compound  symmetry  theory  remark  result
tetragonal YOCl  P4/nmm  vdW-DF-cx  -  theoretical smallest direct gap 4.973 eV
tetragonal Nb1 O6 Sr2 Zr1  P4/mmm  SCAN  doubtful: it includes the strain energy of another functional's geometry  E_form -3.38 eV per atom